First-principles data

When a Zn atom (neighbours O at 1.93, 1.94 and 1.99 Å; H at 1.72 Å; nearest metal Zn at 2.88 Å; 1.72 Å from the defect) at an O vacancy holding two H (charge 0; as two H on metals; the missing O was bonded to 2 In and 2 Zn; nearest metals Zn at 2.1 Å, In at 2.2 Å, Zn at 2.6 Å, In at 3.2 Å and Ga at 3.4 Å) in amorphous InGaZnO4 of low density (5.24 g/cm³) is calculated with LAK ΔSCF on r2SCAN geometries (remark: not checked against measurements; a learned potential made the glass; includes a lasting rearrangement of the glass), the Zn 2p core-level binding energy shift relative to the Zn average in the defect-free film is -0.14 eV.